Formula, System, Theory, Remark, Result
Si-terminated C54-TiSi2(111) with one Ti atom 1.8 Å below the surface replaced by Mo, axes a < b < c, rev-vdW-DF2, this method missed its lab check on pure metals; the clean surface is partly reconstructed, Mo_Ti defect formation energy with chemical potentials from solid Mo and solid Ti 0.74 eV; segregation energy relative to the equivalent site 4.7 Å below the surface (negative if this site is favored) 0.35 eV
Ga in place of one Si atom 3.5 Å below the Ni-terminated δ-Ni2Si(100) surface, axes b < a < c, rev-vdW-DF2, this method missed its lab check on pure metals; the clean slab may be magnetic, "substitution energy of Ga for Si (Ga referenced to gas-phase GaH3 minus 3/2 H2, Si to solid Si) -0.91 eV"
"B_Co in CoAl(110) (Al/Co-terminated, site depth 4.1 Å)", -, BEEF-vdW on rescaled rev-vdW-DF2 geometries, "the same calculation in rev-vdW-DF2 missed its lab check on pure metals; run without spin, though it may be magnetic", "E_sub (B from BH3(g) − 3/2 H2(g), Co to FM bulk Co) 2.08 eV"
substitutional Zr on one Si site 2.5 Å below the Si-terminated (112) surface of tetragonal MoSi2, -, RPBE on rescaled rev-vdW-DF2 geometries, the same calculation in rev-vdW-DF2 missed its lab check on pure metals, Zr_Si defect formation energy with chemical potentials from solid Zr and solid Si 1.11 eV; segregation energy relative to the equivalent site 4.4 Å below the surface (negative if this site is favored) -0.20 eV
P substituting for one Ir atom at a depth of 0.6 Å in Si-terminated IrSi(011), "axes b < a < c, P relaxes off the site", r2SCAN+rVV10 on rescaled rev-vdW-DF2 geometries, the same calculation in rev-vdW-DF2 missed its lab check on pure metals, "substitution energy of P for Ir (P referenced to gas-phase PH3 minus 3/2 H2, Ir to solid Ir) 0.81 eV"
Cu in place of one Ir atom 2.2 Å below the stepped Ir(211) surface, -, BEEF-vdW on rescaled rev-vdW-DF2 geometries, the same calculation in rev-vdW-DF2 missed its lab check on pure metals, Cu_Ir defect formation energy with chemical potentials from solid Cu and solid Ir 0.10 eV; segregation energy relative to the equivalent site 4.6 Å below the surface (negative if this site is favored) -0.45 eV
single substitutional Si impurity in the surface plane of Pd(111), -, rev-vdW-DF2, this method missed its lab check on pure metals, Si_Pd defect formation energy with chemical potentials from solid Si and solid Pd -2.16 eV; segregation energy relative to the equivalent site 4.5 Å below the surface (negative if this site is favored) -0.22 eV
C in place of one Rh atom 3.3 Å below the Si-terminated MnP-type RhSi(011) surface, "axes b < a < c, C relaxes off the site", RPBE on rescaled rev-vdW-DF2 geometries, "the same calculation in rev-vdW-DF2 missed its lab check on pure metals; a whole plane shifted sideways, so it may depend on the slab's size", substitution energy E_subst with CH4 gas minus 2 H2 as the C source and solid Rh as the Rh sink 5.18 eV
Ge in place of one Al atom 5.4 Å below the Al-terminated Al3Ti(110) surface, -, RPBE on rescaled rev-vdW-DF2 geometries, the same calculation in rev-vdW-DF2 missed its lab check on pure metals, Ge_Al defect formation energy with chemical potentials from solid Ge and solid Al 0.01 eV
single substitutional I impurity in the surface plane of Rh(111), I relaxes off the site, r2SCAN+rVV10 on rescaled rev-vdW-DF2 geometries, the same calculation in rev-vdW-DF2 missed its lab check on pure metals; the slab may have a lower magnetic state, ΔE for host + HI(g) → host with I replacing one Rh + ½ H2(g) + Rh(s) -1.13 eV; segregation energy relative to the equivalent site 4.3 Å below the surface (negative if this site is favored) -3.61 eV
"Sc_Si in NiSi(111) (Ni/Si-terminated, site depth 0.3 Å)", axes b < a < c, rev-vdW-DF2, this method missed its lab check on pure metals, Sc_Si defect formation energy with chemical potentials from solid Sc and solid Si -1.00 eV; segregation energy relative to the equivalent site 4.9 Å below the surface (negative if this site is favored) -1.05 eV
substitutional P on one Si site 0.5 Å below the Si-terminated (112) surface of tetragonal WSi2, -, rev-vdW-DF2, this method missed its lab check on pure metals, "substitution energy of P for Si (P referenced to gas-phase PH3 minus 3/2 H2, Si to solid Si) -0.75 eV; segregation energy relative to the equivalent site 4.4 Å below the surface (negative if this site is favored) -0.46 eV"